DFT results

With HSEsol, we obtain for aluminium (Im-3m) (pressure: 10 GPa) a theoretical band gap of 0.00 eV. Experimentally, Al (phase not stated) at ambient pressure has a band gap of 0 eV (a metal, no gap).